Calculated properties

Pd substituting for Ni (site 1 of 2) in CaNi4O8 (space group R-3m) (1 in 8) was studied in PBEsol+DMFT, where its largest local d moment surviving at long times in the paramagnet equals 1.753 μ_B and its instantaneous d-shell moment (maximum over sites) equals 1.827 μ_B. The (110) surface of SrFeN2 (space group P21/c) (8.8 Å film) was studied in DFT-LDA (remark: doubtful: it includes the strain energy of another functional's geometry), where its surface energy per unit area equals 1.22 J/m^2. Within MGGAC, NbNiCuAl(110) (space group F-43m, #216) (t_film = 4.2 Å) is found to have a work function φ of 4.50 eV. Within r2SCAN meta-GGA, KMgAgSe2 (space group P2/c, #13) is found to have an electron band mass of 0.38 m_0.